sodium hafnium sulfide (Na$_2$HfS$_3$) (space group Fddd) by r²SCANh → magnetic moment per atom 0.00 μB/atom
thulium rhodium antimonide (Tm$_3$Rh$_8$Sb$_4$) (space group Fm$\bar{3}$m) by r2SCAN meta-GGA (remark: 4f moments left out) → magnetic moment per atom 0.00 μB/atom
magnesium titanium selenide (Mg$_2$Ti$_2$Se$_5$) (space group P2$_1$/m) by r²SCAN+rVV10 → magnetic moment per atom 0.00 μB/atom
Ca2Zr2N2S3 (space group C2/m) by r2SCAN meta-GGA → magnetic moment per atom 0.00 μB/atom
barium yttrium titanium oxide (BaY$_2$TiO$_6$) (space group P2$_1$) by r2SCAN meta-GGA → magnetic moment per atom 0.00 μB/atom
scandium rhodium tungsten oxide (ScRhW$_3$O$_{12}$) (space group R$\bar{3}$) by r2SCAN meta-GGA → magnetic moment per atom 0.00 μB/atom
Si$_2$CO$_2$ (space group P1) by r²SCAN+rVV10 → magnetic moment per atom 0.00 μB/atom
La2Mg3Ge3 (space group P2/m) by r2SCAN meta-GGA → magnetic moment per atom 0.00 μB/atom
HgCdO2 (space group Pmma) by r²SCAN+rVV10 → magnetic moment per atom 0.00 μB/atom
Zn$_4$AsSe$_2$I (space group I$\bar{4}$2m) by r²SCANh → magnetic moment per atom 0.00 μB/atom
Mg3Al3N5 (space group P1) by HSE06 hybrid DFT → magnetic moment per atom 0.00 μB/atom
Hf$_5$C$_4$O (space group C2/m) by r2SCAN meta-GGA → magnetic moment per atom 0.00 μB/atom
Li$_6$Ni$_2$MnSc$_2$VMo$_4$O$_{16}$ (space group P222) by r²SCAN+U (remark: the magnetic order is undecided) → magnetic moment per atom 0.06 μB/atom
aluminum phosphide (Al$_9$P) (space group Pmm2) by r2SCAN meta-GGA → magnetic moment per atom 0.00 μB/atom
Ge$_2$NbO$_6$ (space group P2$_1$/c) by r2SCAN meta-GGA → magnetic moment per atom 0.00 μB/atom
BaTi5GaN2 (space group Pbcm) by r2SCAN meta-GGA → magnetic moment per atom 0.00 μB/atom
In$_2$SiO$_3$ (space group Cmc2$_1$) by r2SCAN meta-GGA → magnetic moment per atom 0.00 μB/atom
intermetallic TiSn$_2$ (space group I4/mcm) by r2SCAN meta-GGA → magnetic moment per atom 0.00 μB/atom
barium gold gallium sulfide (BaAu$_3$GaS$_4$) (space group C222$_1$) by r2SCAN meta-GGA → magnetic moment per atom 0.00 μB/atom
barium copper gallium phosphide (BaCuGaP$_2$) (space group Cccm) by r2SCAN meta-GGA → magnetic moment per atom 0.00 μB/atom
zinc iron oxide (Zn$_7$Fe$_{22}$O$_{40}$) (space group P1) by r²SCAN+U → magnetic moment per atom 1.01 μB/atom
calcium chromite (space group Pmma) by r²SCAN+U → magnetic moment per atom 0.00 μB/atom
MnGeS$_3$ (space group C222$_1$) by r²SCAN+rVV10 → magnetic moment per atom 0.00 μB/atom
yttrium rhodium gallium antimonide (YRhGaSb$_3$) (space group I4/mmm) by r²SCAN+rVV10 (remark: the magnetic order is undecided) → magnetic moment per atom 0.09 μB/atom
intermetallic MgCuZn$_3$ (space group P3) by r2SCAN meta-GGA → magnetic moment per atom 0.00 μB/atom
zinc-blende lithium chloride by r²SCAN+rVV10 → magnetic moment per atom 0.00 μB/atom
CsZr2F9 (space group I4/mcm) by r²SCAN+rVV10 → magnetic moment per atom 0.00 μB/atom
zirconium aluminum germanide (Zr$_6$AlGe) (space group Cm) by r2SCAN meta-GGA → magnetic moment per atom 0.00 μB/atom
IrP$_2$O$_5$ (space group P$\bar{1}$) by r2SCAN meta-GGA → magnetic moment per atom 0.00 μB/atom
iron nitride (Fe$_5$N) (space group P2/m) by r2SCAN meta-GGA → magnetic moment per atom 2.25 μB/atom
HfI2Br (space group C2/m) by r2SCAN meta-GGA → magnetic moment per atom 0.00 μB/atom
thallium molybdenum selenide (Tl$_2$MoSe$_4$) (space group Pnma) by r2SCAN meta-GGA → magnetic moment per atom 0.00 μB/atom